First-principles data

Within LAK, K2ThGeSeS3 (Pm) (remark: doubtful) is found to have an orientationally averaged effective hole mass (harmonic average) of 0.731 m₀.